First-principles data

formula; symmetry; system; method; remark; result
indium phosphide; -; nearest-neighbor Be_{In}–Mg_{In} pair, charge 0, Cs symmetry, local vibrational mode: the highest of 11 found about its light atoms; r2SCAN; "the defect has a further local mode, which wasn't calculated; further local modes may be missing"; "proportion of the vibrational mode's kinetic energy localised on the beryllium of the defect 0.85; kinetic energy fraction of the mode localized on a P neighbor at 2.21 Å from the defect Be 0.06; kinetic energy fraction of the mode localized on a P neighbor at 2.24 Å from the defect Be 0.05; fraction of the mode's kinetic energy on a P atom 2.19 Å from the defect's Be atom (larger fraction of 2 such atoms) 0.02; fraction of the mode's kinetic energy on a P atom 2.19 Å from the defect's Be atom (smaller fraction of 2 such atoms) 0.02; tilt of the defect Be atom's oscillation direction away from ⟨100⟩ 2 °"
aluminum nitride; -; nearest-neighbor Si_{Al}–V_{N} pair, charge -1, Cs symmetry, local vibrational mode: the 2nd highest of 2, in a phonon gap; r2SCAN; -; "fraction of the mode's kinetic energy on an N atom 1.86 Å from the defect's Si (larger fraction of 2 such atoms) 0.26; mode kinetic energy fraction on N at 1.86 Å from the defect Si atom (lower value of 2 such neighbors) 0.16; proportion of the vibrational mode's kinetic energy localised on the silicon of the defect 0.10; fractional contribution of a nearby nitrogen atom to the kinetic energy of the mode (greater of 2 such contributions) 0.08; squared amplitude of the normalized mass-weighted eigenvector on a nearby N atom (smaller value of 2 such atoms) 0.07"
4H-silicon carbide; -; nearest-neighbor Al_{Si}–O_{i} pair, 4H polytype, charge +1, Cs symmetry, local vibrational mode: the highest of 4, mainly a stretch of C-O; r2SCAN; -; "kinetic energy fraction of the mode localized on a C neighbor at 1.33 Å from the defect O 0.56; proportion of the vibrational mode's kinetic energy localised on the oxygen of the defect 0.40; vibration angle of the defect's O atom with respect to the c-axis 42 °"
aluminum arsenide; -; nearest-neighbor O_{As}–O_{As} pair, charge +2, C2v symmetry, local vibrational mode: the 9th highest of 10 found about its light atoms, in a phonon gap; r2SCAN; further local modes may be missing; "fraction of the mode's kinetic energy on an Al atom 1.94 Å from the defect's O (3rd largest fraction among 4 such atoms) 0.03; fraction of the mode's kinetic energy on one Al atom 1.94 Å from the defect O (4th largest among 4 such Al atoms) 0.03"
diamond-cubic Ge; Fd-3m; P on Ge's site next to interstitial O, at the measured lattice, charge +1, Cs symmetry, local vibrational mode: the 4th highest of 4, an asymmetric Ge-P-Ge stretch; r2SCAN; -; "proportion of the vibrational mode's kinetic energy localised on the phosphorus of the defect 0.80; fraction of the mode's kinetic energy on a Ge atom 2.39 Å from the defect's P atom (larger fraction of 2 such atoms) 0.08; fraction of the mode's kinetic energy on a Ge atom 2.39 Å from the defect's P atom (smaller fraction of 2 such atoms) 0.08; tilt of the defect P atom's oscillation direction away from ⟨110⟩ 0 °"
beta-gallium oxide; C2/m, no. 12; nearest-neighbor C_{O}–Ge_{Ga} pair, charge 0, at a 3-fold site of O and a 4-fold site of Ga, C1 symmetry, local vibrational mode: the highest of 2, mainly a stretch of Ge-C; r2SCAN; -; "proportion of the vibrational mode's kinetic energy localised on the carbon of the defect 0.90; kinetic energy fraction of the mode localized on a Ge neighbor at 1.83 Å from the defect C 0.06"
2H-tungsten diselenide; P6_3/mmc, no. 194; nearest-neighbor N_{Se}–Ta_{W} pair, 2H polytype, at the measured lattice, charge 0, Cs symmetry, local vibrational mode: the 3rd highest of 4; r2SCAN; -; "proportion of the vibrational mode's kinetic energy localised on the nitrogen of the defect 0.97; vibration angle of the defect's N atom with respect to the c-axis 89 °"
cubic boron arsenide; -; nearest-neighbor Si_{As}–H_{i} pair, charge 0, Cs symmetry, local vibrational mode: the 6th highest of 9, a bend or wag of H across its bonds to B and Si, in a phonon gap; r2SCAN; -; "proportion of the vibrational mode's kinetic energy localised on the hydrogen of the defect 0.75; mode KE fraction on one nearby As 0.06; fraction of the mode's kinetic energy on a B atom 1.98 Å from the defect's Si atom (larger fraction of 2 such atoms) 0.03; proportion of the vibrational mode's kinetic energy localised on the silicon of the defect 0.02; fraction of the mode's kinetic energy on a B atom 1.98 Å from the defect's Si atom (smaller fraction of 2 such atoms) 0.02; tilt of the defect H atom's oscillation direction away from ⟨110⟩ 1 °"
monoclinic ZrO2; P21/c; N on O's site, charge +2, at a 3-fold site of O, C1 symmetry, local vibrational mode: the only one, mainly a stretch of O-N; r2SCAN; -; "proportion of the vibrational mode's kinetic energy localised on the nitrogen of the defect 0.55; fraction of the mode's kinetic energy on one O atom 1.39 Å from the defect N atom 0.44"
wurtzite GaN; P63mc; B on Ga's site next to Be on Ga's site, charge 0, Cs symmetry, local vibrational mode: the 9th highest of 11, in a phonon gap; r2SCAN; -; "fraction of the mode's kinetic energy on one N atom 1.71 Å from the defect Be atom 0.05; fraction of the mode's kinetic energy on one N atom 1.70 Å from the defect Be atom 0.04; vibration angle of the defect's Be atom with respect to the c-axis 8 °"
hexagonal lanthanum oxide; P-3m1, no. 164; nearest-neighbor Al_{La}–Si_{La} pair, charge -1, C1 symmetry, local vibrational mode: the 6th highest of 7, mainly a stretch of O-Al; r2SCAN; the structure may be metastable in r2SCAN; "proportion of the vibrational mode's kinetic energy localised on the aluminum of the defect 0.32; fraction of the mode's kinetic energy on one O atom 1.82 Å from the defect Al atom 0.29; fraction of the mode's kinetic energy on one O atom 1.80 Å from the defect Al atom 0.11; fraction of the mode's kinetic energy on one O atom 1.79 Å from the defect Al atom 0.05; mode KE fraction on one nearby O 0.03; fraction of the mode's kinetic energy on one O atom 1.77 Å from the defect Al atom 0.03"
zinc-blende GaAs; F-43m; O on As's site next to Sn on Ga's site, charge 0, C3v symmetry, local vibrational mode: the only one, 2-fold degenerate; r2SCAN; -; "proportion of the vibrational mode's kinetic energy localised on the oxygen of the defect 0.91; mode KE fraction on one Ga at 2.00 Å from defect O (max. of 3 values) 0.03; 2nd highest kinetic energy distribution (KED) fraction among the 3 gallium atoms 2.00 Å from the defect's oxygen 0.03; fraction of the mode's kinetic energy on a Ga atom 2.00 Å from the defect's O atom (3rd largest fraction among 3 such atoms) 0.03"
zinc telluride; -; nearest-neighbor Al_{Zn}–P_{Te} pair, charge 0, C3v symmetry, local vibrational mode: the 3rd highest of 6 found about its light atoms, 2-fold degenerate; r2SCAN; "the defect has a further local mode, which wasn't calculated; further local modes may be missing"; "proportion of the vibrational mode's kinetic energy localised on the aluminum of the defect 0.83; proportion of the vibrational mode's kinetic energy localised on the phosphorus of the defect 0.03; mode KE fraction on one Te at 2.69 Å from defect Al (max. of 3 values) 0.03; 2nd highest kinetic energy distribution (KED) fraction among the 3 tellurium atoms 2.69 Å from the defect's aluminum 0.03; fraction of the mode's kinetic energy on a Te atom 2.69 Å from the defect's Al atom (3rd largest fraction among 3 such atoms) 0.03"
zinc oxide; -; nearest-neighbor Mg_{Zn}–Si_{Zn} pair, charge +2, Cs symmetry, local vibrational mode: the 5th highest of 9 found about its light atoms; r2SCAN; "further local modes may be missing; may lie within the host's longitudinal optical band"; "proportion of the vibrational mode's kinetic energy localised on the magnesium of the defect 0.26; fraction of the mode's kinetic energy on an O atom 1.94 Å from the defect's Mg (larger fraction of 2 such atoms) 0.23; mode kinetic energy fraction on O at 1.94 Å from the defect Mg atom (lower value of 2 such neighbors) 0.20; vibration angle of the defect's Mg atom with respect to the c-axis 89 °"
cadmium telluride; -; nearest-neighbor Cl_{Te}–Na_{Cd} pair, charge 0, C3v symmetry, local vibrational mode: the 2nd highest of 2, 2-fold degenerate; r2SCAN; "the cell may be too small; may lie within the host's longitudinal optical band"; "proportion of the vibrational mode's kinetic energy localised on the sodium of the defect 0.52; mode KE fraction on one Te at 3.04 Å from defect Na (max. of 3 values) 0.05; 2nd highest kinetic energy distribution (KED) fraction among the 3 tellurium atoms 3.04 Å from the defect's sodium 0.05; fraction of the mode's kinetic energy on a Te atom 3.04 Å from the defect's Na atom (3rd largest fraction among 3 such atoms) 0.05; kinetic energy fraction of the mode localized on a Cd neighbor at 2.89 Å from the defect Cl 0.03; kinetic energy fraction of the mode localized on a Cd neighbor at 2.88 Å from the defect Cl 0.03"
alpha-quartz germanium dioxide; -; B_{Ge} defect, charge -1, C2 symmetry, local vibrational mode: the 4th highest of 4, mostly of atoms other than the defect's B, in a phonon gap; r2SCAN; -; "fraction of the mode's kinetic energy on an O atom 1.49 Å from the defect's B (larger fraction of 2 such atoms) 0.18; mode kinetic energy fraction on O at 1.49 Å from the defect B atom (lower value of 2 such neighbors) 0.16; fraction of the mode's kinetic energy on one O atom 1.47 Å from the defect B atom 0.15; fraction of the mode's kinetic energy on one O atom 1.48 Å from the defect B atom 0.12; proportion of the vibrational mode's kinetic energy localised on the boron of the defect 0.05"